| Formula | Symmetry | Case | Functional | Remark | Result | lab value |
|---|---|---|---|---|---|---|
| Cs₂AgRhCl₆ | Fm3̄m | - | r2SCAN | - | electron effective mass m* 0.46 m₀ | - |
| Mn3ZnC | Pm-3m | +2.4% biaxial strain in the (110) plane, other dimensions held | r2SCAN | - | lowest zone-center optical phonon frequency (negative if imaginary) 133.8 cm^-1 | - |
| La₃Ag₂Al | P3̄m1 | - | PET-OMAD-S (machine-learned potential) | - | lowest zone-center optical phonon frequency (negative if imaginary) 29.65 cm^-1 | - |
| Rh4Bi4Se3S | R3 | +1.6% uniaxial strain along [11-20] | PBEsol | without LO-TO splitting | highest Γ-point phonon frequency 287 cm^-1 | - |
| ZnPb5Se6 | C2/m | - | LDA | doubtful | electron effective mass m* 0.17 m₀ | - |
| MgZnS₂ | R3̄m | - | r2SCAN | - | formation energy per atom -1.04 eV atom⁻¹ | - |
| NbRh₃Ga₂ | P4/mmm | - | PBEsol | without LO-TO splitting | highest Γ-point phonon frequency 244 cm^-1 | - |
| Ta4CuAu2 | Cmmm | - | PET-OMat-S (machine-learned potential) | - | bulk elastic modulus 192 GPa | - |
| NbTa₃CN₃ | P3m1 | - | PBEsol+DMFT | - | largest screened d-shell local moment in the paramagnetic phase 0.055 Bohr magnetons; instantaneous d-shell moment (maximum over sites) 1.621 Bohr magnetons; mass enhancement m*/m 1.028 | - |
| MoW₃ | Immm | - | optB88-vdW | - | electronic DOS in a window of about ±0.2 eV centered on the Fermi energy 0.503 states/eV per atom; mean Fermi speed 7.191 10⁵ m/s | - |
| Zn₂Sn₂Se₃Te | Cm | - | vdW-DF2 | - | volume 33.4 Å³ per atom | - |
| YSi₂TaO₈ | I4̄m2 | - | MS0 | - | formation energy per atom -3.11 eV atom⁻¹ | - |
| TiTaNbAl₅ | P4/mmm | - | r2SCAN | - | electronic DOS in a window of about ±0.2 eV centered on the Fermi energy 0.312 states/eV per atom | - |
| Ta5Co | Cmmm | - | EAM (force field) | - | lowest zone-center optical phonon frequency (negative if imaginary) 55.13 cm^-1 | - |
| Sc₂Se₃ | Pnma | +1.5% biaxial strain parallel to (001) | PBE0+SOC | - | calculated band gap 1.51 eV | unstrained Sc2Se3 (Fddd): band gap 2.13 eV |
| Mg₈SeSTe₆ | Pm | +2% strain along the [010] axis, no transverse cell relaxation | HSE06 | - | calculated smallest direct gap 3.202 eV; strain energy per atom 2.332 meV/atom; σ (uniaxial, tension positive) 1.185 GPa | - |
| MgAu2Sn | P4/mmm | - | LDA | doubtful | mean Fermi speed 11.55 10⁵ m/s | - |
| ScTi7 | P-6m2 | - | PET-OMAD-S (machine-learned potential) | - | bulk elastic modulus 98 GPa | - |
| BaSr2ZnSi2O8 | P-3m1 | - | PBEsol+U | - | volume 12.8 Å³ per atom | - |
| V2N | Pnnm | - | BLYP | doubtful: it includes the strain energy of another functional's geometry | formation energy per atom -0.87 eV atom⁻¹ | V2N (P-31m): formation enthalpy -264.5 kJ/mol, or -0.9138 eV/atom (298 K) |
| Ti3N2O3 | Cmcm | - | r2SCAN | - | volume 11.4 Å³ per atom | - |
| Ca2Cu4Te3Se | Cm | at 6 GPa | HSE06 | without LO-TO splitting | highest Γ-point phonon frequency 235 cm^-1 | - |
| Zr₂SSe₂Te | P3m1 | - | r2SCAN+rVV10 | doubtful: it includes the strain energy of another functional's geometry | formation energy per atom -1.51 eV atom⁻¹ | - |
| TiTa₂Si₂ | P4/mbm | - | HSE06 | - | calculated band gap 0.00 eV | - |